Calculated properties

WC gives Ti4Si3Ge [Fmmm] an electronic density of states near the Fermi level (within about 0.4 eV) of 0.629 states/eV per atom.

PBE gives a neutral missing N atom (site 2 of 3) in ordered Hf0.8Ti0.2N [R-3m, No. 166] (simulation box of 30 atoms) an electronic density of states near the Fermi level (within about 0.4 eV) of 0.360 states/eV per atom.

PBE predicts that HfTiSi4 [Amm2] has an electronic density of states near the Fermi level (within about 0.4 eV) of 0.286 states/eV per atom.

PBE gives aurostibite (AuSb2) an electronic density of states near the Fermi level (within about 0.4 eV) of 0.431 states/eV per atom.

r²SCAN gives a two-dimensional crystal of S5 Se1 Ti3 an electronic density of states near the Fermi level (within about 0.4 eV) of 0.117 states/eV per atom.

PBEsol predicts that substitutional Ga on the Sn site in ordered Sn0.5Ge0.5 [F-43m, No. 216] (1 out of 16) (remark: doubtful) has an electronic density of states near the Fermi level (within about 0.4 eV) of 0.118 states/eV per atom.

PBE predicts that substitutional Ni on the Cu site in Ag1 Cu1 In4 [I422, No. 97] (1 out of 4) has an electronic density of states near the Fermi level (within about 0.4 eV) of 0.379 states/eV per atom.

PBE gives O8 Ti1 V3 [C2/m, No. 12] an electronic density of states near the Fermi level (within about 0.4 eV) of 0.479 states/eV per atom, a DOS spin polarization near E_F of 89.90 % and a maximum atom-resolved spin moment of 0.983 Bohr magnetons.